Computed values

DFT-r2SCAN gives beta-zinc orthophosphate a density of 4.23 g/cm³, an energy above competing phases of 9 meV/atom and a cohesive energy of 4.73 eV/atom. Experiment gives Zn3(PO4)2 (monoclinic) a density of 4 g/cm³ (288 K).

DFT-HSE06 gives RuTe7Se32 (P1) a theoretical band gap of 0.74 eV.

DFT-r2SCAN gives Fe3Zn4 (P6_3/m) a largest atomic moment of 2.76 μB, a magnetisation of 1.02 T, a size of the spin polarisation at Fermi level of 19 % and a lead of parallel spins over the best other order of 58 meV per magnetic atom.

DFT-r2SCAN predicts that Nb2VC2 (C2/c) has a net magnetic moment of 0.00 μB/atom.

DFT-r2SCAN predicts that FeRh5Al4 (P4/mmm) has a root-mean-square Fermi velocity of 5.67 10⁵ m/s, a plasma frequency along a of 4.22 eV, a plasma frequency along b of 4.22 eV and a plasma frequency along c of 3.42 eV.

DFT-r2SCAN predicts that ScZrP (Pnma) (remark: the magnetic order is undecided) has a largest atomic moment of 0.07 μB, a magnetisation of 0.03 T, a size of the spin polarisation at Fermi level of 30 % and a lead of parallel spins over the best other order of 0.0 meV per magnetic atom.

G₀W₀@r2SCAN gives PbPo (Fm-3m) (atoms: as cut, against: Si) a theoretical band gap by G0W0 of 0.73 eV.

DFT-r2SCAN predicts that zinc-blende indium(III) arsenide (F-43m) has a density of 5.53 g/cm³, an energy above competing phases of -309 meV/atom and a cohesive energy of 3.02 eV/atom. As measured, it has a density of 5.66 g/cm³ (sphalerite) and a cohesive energy of 139.8 kcal/mol (sphalerite, heat of atomization from formation and evaporation heats).